Computed values

Task: estimate the DFT-HSE06 result for HgCdAgBSe4 (space group I-4) (uniaxial strain ε = +1% along [100]).
Answer: lattice constant c 11.47 Å, density 6.452 g/cm³, mean distance to the nearest neighbour 2.299 Å, shortest distance from Cd to its first shell of neighbours 2.655 Å, longest distance from Cd to its first shell of neighbours 2.655 Å and mean transverse strain -0.382 %

Q: What does r²SCAN+D3(BJ) give for C2N2Se (space group Cmce) (remark: doubtful)?
A: The lattice constant c is 12.77 Å.

Q: What does DFT-HSE06 give for ordered Si0.5Ge0.5 (space group P-4m2) (under biaxial strain of +0.5% in the (100) plane)?
A: The lattice constant c is 11.13 Å, the density is 3.890 g/cm³, the mean distance to the nearest neighbour is 2.394 Å, the shortest distance from Ge to its first shell of neighbours is 2.405 Å, the longest distance from Ge to its first shell of neighbours is 2.444 Å and the strain normal to the (100) plane is -0.199 %.

Q: What does DFT-HSE06 give for Tl2Te (thallium(I) telluride) (space group P-3m1) (under biaxial strain of +3% in the (0001) plane)?
A: The lattice constant c is 5.361 Å, the density is 7.804 g/cm³, the mean distance to the nearest neighbour is 3.280 Å, the shortest distance from Tl to its first shell of neighbours is 3.280 Å, the longest distance from Tl to its first shell of neighbours is 3.584 Å and the strain normal to the (0001) plane is -4.846 %.

Q: What does DFT-r2SCAN give for SnPb4S4Te (space group I4mm) (uniaxial strain ε = -0.5% along [100])?
A: The lattice constant c is 32.00 Å, the density is 6.935 g/cm³, the mean distance to the nearest neighbour is 2.833 Å, the shortest distance from Te to its first shell of neighbours is 3.148 Å, the longest distance from Te to its first shell of neighbours is 3.208 Å and the mean transverse strain is 0.167 %.

As measured, unstrained TiO2 (anatase, I41/amd) has a = 3.785, c = 9.514 Å and a density of 3.8 g/cm³ (specific gravity).
Q: What does DFT-HSE06 give for anatase (titanium dioxide) (uniaxial strain ε = -1% along [100])?
A: The lattice constant c is 9.658 Å, the density is 3.911 g/cm³, the mean distance to the nearest neighbour is 1.920 Å, the shortest distance from O to its first shell of neighbours is 1.914 Å, the longest distance from O to its first shell of neighbours is 1.997 Å and the mean transverse strain is 0.397 %.

Task: estimate the DFT-r2SCAN result for Al2Cu4Ni (space group R-3m) (uniaxial strain ε = +2.4% along [11-20]).
Answer: lattice constant c 42.06 Å, density 7.083 g/cm³, mean distance to the nearest neighbour 2.495 Å, shortest distance from Al to its first shell of neighbours 2.468 Å, longest distance from Al to its first shell of neighbours 2.712 Å and mean transverse strain -0.850 %

Task: estimate the DFT-r2SCAN result for Ag6La2Ca (space group P6/mmm) (uniaxial strain ε = -2.4% along [11-20]).
Answer: lattice constant c 3.761 Å, density 7.286 g/cm³, mean distance to the nearest neighbour 2.900 Å, shortest distance from Ca to its first shell of neighbours 3.250 Å, longest distance from Ca to its first shell of neighbours 3.761 Å and mean transverse strain 1.173 %